r2SCAN+rVV10 predicts that one Hf atom on free-standing monolayer 1T-HfSe2 with two Se vacancies, one in each face and as close as they can be (remark: not checked against measurements; the empty opening is metastable) has a permeation barrier across the sheet, referenced to the landing site of 1.18 eV. HSE06+rVV10 on r2SCAN+rVV10 geometries gives one Ca atom on free-standing monolayer 1T-HfS2 with one S vacancy in the upper face (remark: not checked against measurements; assumes that the spin changes freely) a penetration barrier from above, relative to the landing site of 3.25 eV and an out-of-plane diffusion barrier across the sheet from the bottom side, from the landing site of 2.68 eV. RPBE-D3(0) on r2SCAN+rVV10 geometries gives one N atom on free-standing graphene with one O_4V_2 centre (a divacancy whose 4 rim atoms are O) (remark: r2SCAN+rVV10 missed the one such barrier measured; bonds of the sheet break open; partly strain, at r2SCAN+rVV10's lattice constant) an activation energy for crossing the sheet from the site where it lands of 1.70 eV, a relative energy ΔE at the permeation TS (vs. free atom) of -0.69 eV, an energy at the through-sheet transition state with respect to half a N2 molecule of 4.34 eV and a transition-state energy for passing through, relative to an adatom on the pristine sheet of -0.03 eV. rev-vdW-DF2 on r2SCAN+rVV10 geometries predicts that one bromine atom on suspended defect-free graphene (remark: r2SCAN+rVV10 missed the one such barrier measured; bonds of the sheet break open; the atom probably desorbs more easily than it passes; partly strain, at r2SCAN+rVV10's lattice constant) has an activation energy for crossing the sheet from the site where it lands of 14.06 eV. HSE06+rVV10 on r2SCAN+rVV10 geometries predicts that 1T-TiS2 monolayer, free-standing, with one top-side S point vacancy and one Cd atom (remark: not checked against measurements) has a penetration barrier from above, relative to the landing site of 2.49 eV and an out-of-plane diffusion barrier across the sheet from the bottom side, from the landing site of 1.91 eV. RPBE-D3(0) on r2SCAN+rVV10 geometries gives one Se atom on free-standing graphene with a six-atom hole (one ring) whose 6 rim atoms are replaced by O (remark: r2SCAN+rVV10 missed the one such barrier measured; the atom probably desorbs more easily than it passes; assumes that the spin changes freely; partly strain, at r2SCAN+rVV10's lattice constant) an activation energy for crossing the sheet from the site where it lands of 1.51 eV. r2SCAN+rVV10 gives one Co atom on suspended single-layer 1T-PtS2 with a closest-spaced pair of V_S, one per face (remark: not checked against measurements; the empty opening is metastable; assumes that the spin changes freely; leaving the opening costs more) a permeation barrier across the sheet, referenced to the landing site of 0.68 eV. rev-vdW-DF2 on r2SCAN+rVV10 geometries predicts that one Pb atom on free-standing monolayer 1T-ZrS2 with one S vacancy in the upper face (remark: not checked against measurements) has a penetration barrier from above, relative to the landing site of 3.58 eV and an out-of-plane diffusion barrier across the sheet from the bottom side, from the landing site of 2.82 eV. RPBE on r2SCAN+rVV10 geometries predicts that one Ca adatom on free-standing monolayer 1H-MoS2 with three vacant S columns around one ring (remark: not checked against measurements) has a permeation barrier across the sheet, referenced to the landing site of 3.05 eV. r2SCAN+rVV10 predicts that one zirconium atom on free-standing monolayer 1H-MoSe2 with one molybdenum vacancy (remark: not checked against measurements; a trap on the path costs more to leave; leaving the opening costs more) has a permeation barrier across the sheet, referenced to the landing site of 0.07 eV. RPBE on r2SCAN+rVV10 geometries gives one Nb atom on a substrate-free GaSe single layer with an isolated Se vacancy in the uppermost Se plane (remark: not checked against measurements; a trap on the path costs more to leave; from below, a trap on the path costs more to leave; assumes that the spin changes freely; leaving the opening costs more) a penetration barrier from above, relative to the landing site of 2.07 eV. HSE06-D3(BJ) on r2SCAN+rVV10 geometries gives one F atom on a free-standing h-BN sheet, one layer thick, with a 21.8° tilt boundary of pentagonal and heptagonal rings containing N–N bonds (the defect, once relaxed, is different on its two sides, one of which is termed upper) (remark: r2SCAN+rVV10 missed the one such barrier measured; bonds of the sheet break open; the atom probably desorbs more easily than it passes; partly strain, at r2SCAN+rVV10's lattice constant) a barrier to pass through the sheet from where it lands, from above of 4.22 eV and a penetration barrier from the lower side, relative to the initially adsorbed state of 4.47 eV.